amorphous phase of InGaZnO4 (270 K/ps quench), O atom (neighbours Ga at 1.88 Å (which has 4 O), Zn at 1.99 Å (4 O), Zn at 2.00 Å (4 O), In at 2.48 Å (5 O); 2.78 Å from the defect) at an O vacancy (charge +1; the missing O was bonded to 2 In and 2 Zn; nearest metals Zn at 1.8 Å, In at 2.0 Å, Zn at 2.1 Å, In at 2.4 Å and Ga at 3.4 Å)
functional: LAK on r2SCAN geometries
remark: not checked against measurements; a learned potential made the glass; it may ionize in a larger cell; this form is never the stable one in HSE06
isotropic hyperfine interaction constant of the ¹⁷O nucleus: -82.0 MHz
principal ¹⁷O hyperfine coupling constant of smallest magnitude: -76.0 MHz
intermediate-magnitude ¹⁷O A-tensor principal component: -76.0 MHz
largest-magnitude principal value of the ¹⁷O hyperfine tensor: -95.0 MHz